Calculated properties

formula & symmetry & case & functional & result \\
\hline
Na$_2$PbMnCl$_6$ & #146 & Br$_{\mathrm{Cl}}$ (site 1 of 2), substitution level 1/24 & TM & net spin magnetization integrated over the cell 20 μ_B; largest atomic spin magnetic moment 4.473 μ_B \\
(100)-oriented SrMgGe surface & #62 & d$_{slab}$ = 3.9 Å & PBEsol & surface energy 0.9 J m-2 \\